| crystal | symmetry | theory | remark | calculated optical energy gap from BSE on top of G0W0 [eV] | experiment |
|---|---|---|---|---|---|
| cristobalite-like GeSe2 | I-42d, no. 122 | G0W0 with the Wannier-Mott model (from r²SCAN) | estimated for the indirect exciton, with the direct one at 2.96 eV, and with the binding by the Wannier-Mott model | 2.72 | GeSe2 (amorphous, glass): optical gap = 2.24 eV (approximate) |